Simulation summary

[DFT-PBEsol] isolated Ru adatom on Cu(100) whose top layer contains Ga at a fraction of 1/4 (remark: not checked against measurements; the added element's arrangement is assumed): activation energy for adatom hopping along the easiest direction = 0.954 eV, activation barrier for atomic exchange between the adatom and the surface layer = 0.449 eV
[DFT-PBEsol] Mo self-adatom on Mo(110) with 25 at.% Zr in the outermost layer (remark: not checked against measurements; the added element's arrangement is assumed): activation energy for adatom hopping along the easiest direction = 1.829 eV
[DFT-PBEsol] a single W adatom on W(110) (remark: the same calculation in r2SCAN+rVV10 missed its lab check on barriers): activation energy for adatom hopping along the easiest direction = 0.958 eV
[RPBE] isolated Co adatom on Ru(0001) whose top layer contains Si at a fraction of 1/4 (remark: not checked against measurements; the added element's arrangement is assumed): activation energy for adatom hopping along the easiest direction = 0.457 eV, activation barrier for atomic exchange between the adatom and the surface layer = 0.639 eV
[r2SCAN+rVV10] single W atom adsorbed on Ta(110) (remark: this method missed its lab check on barriers): activation energy for adatom hopping along the easiest direction = 0.787 eV
[r2SCAN+rVV10] one adsorbed Ge atom on the bare (100) surface of TiN (remark: this method missed its lab check on barriers): activation energy for adatom hopping along the easiest direction = 0.879 eV